DFT results

| compound | space group | system | theory | remark | result |
|---|---|---|---|---|---|
| reaction Ir(C2H4)2(Cp)* → Ir(C2H4)(Cp)* + C2H4* on Ir(211) | - | - | RPBE//rev-vdW-DF2 | this method puts whole depositions too far uphill; an adsorbate's ring lies on the surface, and has nearly left its metal | ΔrE for separately adsorbed species -0.68 eV |
| wurtzite gallium mononitride | P63mc | defect pair of a Fe-for-Ga substitution and a P-for-N substitution (FeGa–PN), charge 0, C3v symmetry, local vibrational mode: the highest of 2, 2-fold degenerate, in a phonon gap | PBEsol at r²SCAN's lattice | its lab check passed, but had no case like this | harmonic frequency ω 438 1/cm |
| GaF3(01-12) at its fivefold site | - | ligand transfer F* + SiHCl(CH3)2 → H* + SiFCl(CH3)2, which hands H to a top Ga atom (originally bonded to 5 F), 2.01 nm² cell | ωB97M-V//r²SCAN+rVV10 | not checked against measurements | energy of the most strongly bound state found relative to the separated reactants -1.45 eV; reaction energy from the most stable bound state found to the separated products 1.33 eV |
| the reaction Cu(iPr-amd)* → Cu* + iPr-amd* on Al-terminated θ-CuAl2(001) precovered with 1.1 iPr-amd per nm² | - | 1.83 nm² cell, iPr-amd: N,N'-diisopropylacetamidinate | r²SCAN+rVV10//rev-vdW-DF2 | the same calculation in rev-vdW-DF2 missed its lab check on clean surfaces' barriers; the barrier may be too high, as the path starts above the reactants' lowest state; the saddle has no imaginary mode on a rigid slab; the surface itself rearranges; the layer rearranges into a higher form than its reference, and a lower one may exist | Ea from the adsorbed reactant 1.18 eV; ETS relative to the gas-phase reactant -3.60 eV; change in apparent activation energy relative to the clean surface, both measured from the gas phase 0.34 eV |